formula	symmetry	system	method	P-wave modulus (AMSET input) [GPa]
Si2Te3	C2/m	temperature: 900, bands: hse06, carriers: electrons, doping: 19	strained cells' stresses (r²SCAN+rVV10)	21
KSnSb	P63mc	temperature: 600, carriers: electrons, doping: 19	r2SCAN	44
Sb$_2$Te$_2$S	R3m	temperature: 300, bands: hse06, carriers: holes, doping: 19	strained cells' stresses (r²SCAN+rVV10)	49
Ag$_3$Cu$_5$O$_4$	C2/m	temperature: 600, bands: hse06, carriers: electrons, doping: 19	strained cells' stresses (r²SCAN+U)	94
BaAgScTe$_3$	Pnma	temperature: 600, bands: hse06, carriers: electrons, doping: 19	strained cells' stresses (r²SCAN)	62
Bi$_4$Te$_5$S	R$\bar{3}$m	temperature: 300, bands: hse06, carriers: electrons, doping: 19	strained cells' stresses (r²SCAN+rVV10)	55
ZnTe$_2$	Pa$\bar{3}$	temperature: 600, bands: hse06, carriers: electrons, doping: 19	strained cells' stresses (r²SCAN+rVV10)	81
Bi$_2$Nb$_3$Te$_5$	I$\bar{4}$3m	temperature: 600, bands: hse06, carriers: electrons, doping: 19	strained cells' stresses (r²SCAN+rVV10)	184